Simulation summary

When the reaction O-H* + EtI → O-C2H5* + HI (EtI = iodoethane) on amorphous Al₂O₃ with 7.2 OH/nm² (1.11 nm² cell) is calculated with r2SCAN+rVV10 (remark: this method missed its lab check on barriers; one patch of a glass that a learned potential made; other bonds change too; the slab has a lower form), the surface reaction barrier starting from the adsorbed state is 0.85 eV, the apparent barrier (transition state vs. separated reactants) is 0.20 eV and the highest energy barrier from a minimum lying on the path itself is 1.10 eV.

We ran PBEsol on interstitial Al in zinc-blende GaP in F-43m (in the lowest form on its migration path) (remark: a rival form or path lies close; not checked against measurements) and found that its relaxation volume of the defect with charge +1, electron chemical potential at the VBM is 18.5 Å3 and its defect relaxation volume in charge state +1 at EF = E_CBM is 15.1 Å3.

When the point defect Hf_{Ge} in α-quartz germanium oxide (in the growth that favours it most, with chemical potentials relative to the elements of -6.41 eV for Hf and 0 eV for Ge) is calculated with r2SCAN with HSE06 band edges (remark: an unsure finite-size correction; not checked against measurements), the formation energy in the +4 charge state with the Fermi level at the valence band maximum is -0.35 eV.

We ran r2SCAN on an O atom (bonded to 2 In and 1 Ga; 3.88 Å from the defect) at interstitial H (charge -1; as a hydroxyl; nearest metals Ga at 2.4 Å, In at 2.5 Å, Zn at 2.6 Å, In at 2.7 Å and Zn at 2.7 Å) in amorphous InGaZnO₄ cooled from the melt at 270 K/ps (remark: not checked against measurements; a learned potential made the glass; it may ionize in a larger cell; metals trap two of the electrons, and in HSE06 such forms are almost never as stable as charge +1; includes a lasting rearrangement of the glass; without the cell's charged background, about 0.2 eV higher per unit of positive charge; with the core hole its sign may differ) and found that its initial-state O 1s core-level shift (CLS) from the mean O binding energy in the defect-free film is -0.30 eV and its initial-state ΔBE(O 1s) vs. the same atom without the defect is 0.17 eV.

When a surface Hf atom (bonded to 6 O, and to N of the adsorbate; 1.3 Å below the adsorbate-free surface's top heavy atom) beside reacted trisilylamine (split into SiH3 (on O) and H6NSi2 (on Hf)) on bare monoclinic HfO2(-111) (coverage 0.76 per nm²) is calculated with r2SCAN+rVV10 (remark: other products may be lower), the shortest Hf–O bond is 2.06 angstrom, the distance from Hf to its farthest bonded O neighbor is 2.31 angstrom and the interatomic distance of the Hf-N bond (substrate to adsorbate) is 2.16 angstrom.

When a single interstitial Ga atom in a-AlN (charge 0, mean over cells' lowest sites) is calculated with r2SCAN (remark: not checked against measurements; a learned potential made the glass; charge or spin leaves the guest in some cells), the E_sol (ref. bulk Ga) is 2.00 eV and the solution energy with a gas-phase Ga atom as reference is -0.84 eV.

When the gas-phase DEA pathway of InCl₂(NSi₂H₆) with InCl₂⁻ as the ionic fragment and NSi₂H₆ as the neutral fragment is calculated with r2SCAN-D4//ωB97X-D3(BJ) (remark: not checked against measurements), the 0 K thermochemical threshold energy is -0.28 eV.

We ran r2SCAN+rVV10 on rev-vdW-DF2 geometries on an ordered monolayer of the phosphonic acid C12H27O3P (R-PO(OH)2 → RPO3* + H2, R = dodecyl) on adsorbate-free Cu(111) surface (4.55 molecules per nm², 1 per cell) (remark: this kind of calculation missed its lab check; such changes were mostly too negative) and found that its change in work function after coating (Δφ) is -1.16 eV.

When the loss of one O atom from adsorbed CCCHO to the Mo(111) surface, leaving CHCC* and O* is calculated with rev-vdW-DF2 (remark: not checked against measurements), the reaction energy with each species adsorbed separately is -0.88 eV.

We ran optB88-vdW//rev-vdW-DF2 on an adlayer of NH on Si-terminated NbSi2(10-12) (1.53 nm² cell) (remark: not checked against measurements) and found that its average formation energy per adsorbed species at 0.7 per square nanometre, relative to NH₃ and H₂ in the gas phase is -1.13 eV.

We ran PBEsol ΔSCF on r2SCAN+rVV10 geometries on a C atom (bonded to 2 H, C and Si) of gaseous (3-aminopropyl)triethoxysilane (APTES) (isolated molecule) and found that its C 1s photoelectron peak position on a vacuum-referenced binding-energy scale calibrated with one experimental line is 289.57 eV and its ΔBE(C 1s) vs. gas-phase CH₄ (reference C bonded to 4 H) is -1.27 eV.

When CoO(N,N'-dimethylacetamidinato) on the (0001) surface of cobalt (Me-amd: N,N'-dimethylacetamidinate) is calculated with optB88-vdW//rev-vdW-DF2 (remark: the same calculation in rev-vdW-DF2 missed its lab check), the energy of formation from Co(s), CH₄(g), NH₃(g), H₂O(g) and H₂(g) is 3.41 eV.

We ran HSE06 on V_O near the interfaces of SiO₂ on the two polar faces of 4H-SiC (0.7 Å into the amorphous SiO2 from interface 2, the C face, (000-1), of 4H-SiC against SiO2, at a site bonded to 1 C + 1 Si) (remark: one site in one model; one charge is only metastable; the defect moves or rebonds away from this site; this method missed its lab check) and found that its position of the 0/-2 charge transition level relative to the valence-band maximum of 4H-SiC is 3.61 eV, its 0/-2 ionization level below the CBM of 4H-SiC is -0.48 eV, its 0/-2 trap level above the valence band edge of amorphous SiO₂ is 5.93 eV, its trap depth below the conduction band of amorphous SiO₂, 0/-2 transition is 1.54 eV, its position of the -1/-2 charge transition level relative to the valence-band maximum of 4H-SiC is 3.26 eV and its -1/-2 ionization level below the CBM of 4H-SiC is -0.12 eV.

We ran DD-PBE0 on HSE06 geometries on the point defect Fe_{Hf} in monoclinic HfZrO₄ (hafnium zirconate) in Pc (polar orthorhombic phase, Hf and Zr in alternate (001) planes, charge +2, spin 2, about C1 symmetry) (remark: a lower, rearranged state exists; the ground state is unsure) and found that its net unpaired spin on all iron atoms combined is 2.66 electrons, its net unpaired spin on all hafnium atoms combined is 0.00 electrons, its net unpaired spin on all oxygen atoms combined is 1.34 electrons and its net unpaired spin on all zirconium atoms combined is 0.01 electrons.

We ran PBE0-D3(BJ) on the gas-phase reaction AlH3(NH2Me) → AlH3 + MeNH2 and found that its d_reactant(Al-N), leaving ligand is 2.045 angstrom, its total Wiberg-Mayer bond index to the leaving ligand is 0.43, its reciprocal of the compliance constant of the bond that breaks is 119 N/m, its net Bader charge on the leaving group in the reactant is 0.02 e and its electronic bond dissociation energy without fragment relaxation is 159 kJ mol⁻¹.

When free-standing TiO₂ in the rutile structure (P42/mnm, (110) slab, thickness = 4 cation layers) (in-plane lattice relaxed, with areas as cut, bare) is calculated with one-shot HSE06 on r2SCAN+rVV10 orbitals and geometries (remark: not checked against measurements; the k-mesh can miss a band edge), the VBM depth below the mean vacuum level of the two faces is 8.44 eV.

We ran r2SCAN molecular dynamics on one impact of a neutral 50 eV Ar atom on rearranged form of amorphous Si3N4 with NH2 and NH (incident along the normal, on a line that passes 1.12 Å from N 4.2 Å below the top and 0.41 Å from Si 5.2 Å below the top, slab at 0 K, depths below the host's highest atom, negative above it) (remark: one trajectory, not a mean; a learned potential made the glass) and found that its kinetic energy of the substrate at t = 26.2 fs is 0.65 eV, its kinetic energy of the substrate at t = 31 fs is 5.13 eV, its kinetic energy of the substrate at t = 36.7 fs is 14.05 eV, its kinetic energy of the substrate at t = 59.3 fs is 15.53 eV, its kinetic energy of the substrate at t = 186.7 fs is 10.18 eV and its kinetic energy of the substrate at t = 312.6 fs is 8.41 eV.

We ran scalar-relativistic r2SCAN on a two-atom system of uncharged Ga and As in free space (lowest electronic state found, spin-unrestricted) and found that its net number of unpaired electrons at 2 Å is 2 and its net number of unpaired electrons at 2.2 Å is 2.

When the reaction Ru(dmbd)(CO)3* → Ru(CO)3* + dmbd* on Ru(0001) (dmbd: 2,3-dimethylbutadiene) is calculated with RPBE//rev-vdW-DF2 (remark: the path may rise further; only an estimate, as no saddle converged), the ETS − E(gas-phase reactant) is 0.20 eV.

When the point defect Bi_{In} in InP (indium monophosphide) (neutral, 1e20 defects/cm³) is calculated with HSE06 (partly with r2SCAN force constants) + T-matrix and Boltzmann transport (remark: the same calculation in r2SCAN missed its lab check; from a small supercell, whose images affect the defect strongly), the avg. phonon-defect scattering rate (ΔM only, f = 0.5 THz) is 0.034 ns⁻¹, the avg. phonon-defect scattering rate (ΔM only, f = 1 THz) is 1.0 ns⁻¹, the avg. phonon-defect scattering rate (ΔM only, f = 1.5 THz) is 27 ns⁻¹, the avg. phonon-defect scattering rate (ΔM only, f = 2 THz) is 31 ns⁻¹ and the avg. phonon-defect scattering rate (ΔM only, f = 3 THz) is 16 ns⁻¹.

When the gas-phase reaction TeH(hmds) → Te + SiMe3(NHSiMe3) (hmds: bis(trimethylsilyl)amido) is calculated with CCSD(T)//PBE0-D3(BJ) (remark: not checked against measurements; spin-orbit coupling is treated only roughly), the ΔH(298 K) of reaction is 48.7 kJ mol⁻¹.

We ran PBE0-D3(BJ)//ωB97X-D3(BJ) on H⁺ fragment ion production via e⁻ + CHF₂OCH₃ → CH₃OCF₂ + H⁺ + 2e⁻ in the gas phase (parent molecule: difluoromethyl methyl ether) and found that its 0 K thermochemical threshold energy is 17.83 eV.

When the reaction C6H6* + O* → cyclo[CCHCHCHCHCH]* + OH* on Rh(211) is calculated with RPBE//rev-vdW-DF2 (remark: not checked against measurements), the reaction energy with each species adsorbed separately is 0.49 eV.

We ran HISS on an interstitial N2 molecule in amorphous In-Zn oxide (In:Zn = 1:1) (at a site beside a void where it rests at charge 0 as an N2 molecule, with N bonded to Zn at 2.36 Å, and N bonded to Zn at 2.37 Å, Fermi level at the conduction band minimum, against N2 gas) (remark: a learned potential made the glass; not checked against measurements; without dispersion; one site in one model) and found that its formation energy in charge state 0 is 2.17 eV.